DFT results

Compound; Symmetry; System; Theory; Remark; Surface energy [J/m²]
tetragonal AuTiZr2(110) surface; P4/mmm, tetragonal; 8.8 Å thick; DFT (PBEsol); -; 1.74
Co3Ni3Cu; P63/m; (10-10) surface, 11.3 Å film; EAM (force field); -; 2.13
monoclinic Sn3GeSe4(010) surface; P2/c, monoclinic; 16.6 Å thick; HISS; doubtful: it includes the strain energy of another functional's geometry; -0.01
orthorhombic AlSiP3(001) surface; Pnma, orthorhombic; 12.1 Å thick; PET-OMAD-S (machine-learned potential); -; 0.77
orthorhombic CuIr2Sc3(100) surface; Cmmm, orthorhombic; 6.8 Å thick; HSE06 hybrid DFT; doubtful: it includes the strain energy of another functional's geometry; 1.64
VZrCN; R-3m; (11-20) surface, 4.6 Å film; DFT (PBEsol); -; 2.85
monoclinic GaInAg2Se2Te2(100) surface; C2, monoclinic; 15.6 Å thick; DFT (PBEsol); -; 0.53
cubic PtRhMnMg(110) surface; F-43m, cubic; 8.6 Å thick; r2SCAN meta-GGA; doubtful: it includes the strain energy of another functional's geometry; 1.75
rhombohedral NiPdF6(11-20) surface; R-3, rhombohedral; 9.8 Å thick; r2SCAN+rVV10; -; 1.00
tetragonal CeSbTe(001) surface; P4/nmm, tetragonal; 9.0 Å thick; PBEsol+SOC; -; 0.40
tetragonal SnCs2Cl2I2(100) surface; I4/mmm, tetragonal; 13.8 Å thick; SevenNet-l3i5 (machine-learned potential); -; 0.09
La2BiTe; R-3m; (11-20) surface, 9.2 Å film; optB88-vdW; doubtful: it includes the strain energy of another functional's geometry; 0.91
Ta2WC3; I4/mmm; (001) surface, 13.2 Å film; HSE06 hybrid DFT; doubtful: it includes the strain energy of another functional's geometry; 1.38
orthorhombic InAu3Pd(001) surface; Cmcm, orthorhombic; 7.9 Å thick; HSE06 hybrid DFT; doubtful: it includes the strain energy of another functional's geometry; 1.11
tetragonal Y5SbBi4(100) surface; I4/m, tetragonal; 9.8 Å thick; r2SCAN meta-GGA; -; 0.78
monoclinic Pt2La3Ge4(010) surface; C2/m, monoclinic; 8.7 Å thick; MACE-MPA-0 (machine-learned potential); -; 1.04
CaZnGe; P-62m; (10-10) surface, 17.9 Å film; DFT-LDA; doubtful: it includes the strain energy of another functional's geometry; 1.19
orthorhombic In5PAs2Sb2(100) surface; Imm2, orthorhombic; 6.6 Å thick; r2SCAN+SOC; doubtful: it includes the strain energy of another functional's geometry; 0.55
rhombohedral AlMo2C(11-20) surface; R3m, rhombohedral; 9.0 Å thick; MACE-MPA-0 (machine-learned potential); -; 2.49
Cu5Sb; C2/m; (010) surface, 7.5 Å film; SevenNet-0 (machine-learned potential); -; 1.05
cubic BaKSb(110) surface; F-43m, cubic; 11.5 Å thick; DFT (PBEsol); -; 0.35
tetragonal In2PdZr(110) surface; P4/mmm, tetragonal; 9.1 Å thick; r2SCAN+D3(BJ); -; 1.48
tetragonal TaKN2(110) surface; I-42d, tetragonal; 8.2 Å thick; DFT (PBEsol); -; 1.77
hexagonal Ni5Pd(10-10) surface; P-62m, hexagonal; 15.1 Å thick; HSE06 hybrid DFT; doubtful: it includes the strain energy of another functional's geometry; 1.45
monoclinic IrN2(010) surface; P2_1/c, monoclinic; 7.3 Å thick; TPSS; doubtful: it includes the strain energy of another functional's geometry; 2.34
orthorhombic Ti5Sb(010) surface; Cmmm, orthorhombic; 6.5 Å thick; DFT-LDA; doubtful: it includes the strain energy of another functional's geometry; 2.45
cubic ZnAuLaCa(110) surface; F-43m, cubic; 10.3 Å thick; r2SCAN meta-GGA; -; 0.80
tetragonal Mn2NbTa3(101) surface; P4/mmm, tetragonal; 11.7 Å thick; DFT-LDA; doubtful: it includes the strain energy of another functional's geometry; 3.49
tetragonal Ga4V2Sc(101) surface; I4/mmm, tetragonal; 4.0 Å thick; r2SCAN meta-GGA; -; 1.57
hexagonal Cu3Co(11-20) surface; P-6m2, hexagonal; 7.5 Å thick; MACE-MPA-0 (machine-learned potential); -; 1.66
AuAg4Zn4; I4/mmm; (110) surface, 18.6 Å film; DFT (PBEsol); -; 1.10
orthorhombic PdRu3Zr2Si3(010) surface; Amm2, orthorhombic; 16.3 Å thick; r2SCAN meta-GGA; -; 2.38